Simulation summary

crystal	symmetry	theory	remark	result
CaLaInSn	F-43m	DFT (LDA)	doubtful: it includes the strain energy of another functional's geometry	ΔE_f -0.61 eV/atom
ordered Sc₀.₂₅In₀.₂₅Ga₀.₅N	Cm	RPA@r2SCAN	-	ΔE_f -0.51 eV/atom
VClBr₃	Pmn2₁	LDA+U	-	net magnetic moment μ 0.20 μ_B/atom
InSiTe₂S	C2	r2SCAN+D3(BJ)-ATM	-	atomic volume 28.6 Å^3/atom
Mg2Hg2SSe3	P3m1	vdW-DF3-opt1	-	atomic volume 26.8 Å^3/atom
V₅Si	R-3m	DFT-PBEsol	-	atomic volume 13.0 Å^3/atom
Zr₂CrN	R-3m	DFT-PBEsol	-	ΔE_f -0.63 eV/atom
CaAg4P2	R-3m	DFT-r2SCAN	-	ΔE_f -0.31 eV/atom